Computed values

At the r2SCAN level, the S_Si substitutional defect at the (131) twin boundary in C54-type TiSi₂ (substituting for Si 1.5 Å from the boundary plane, one solute atom per 0.73 nm², with a the shortest axis and c the longest) (remark: not checked against measurements) shows an impurity segregation energy with respect to a substitutional lattice site in bulk TiSi₂ (negative if bound) of -0.24 eV.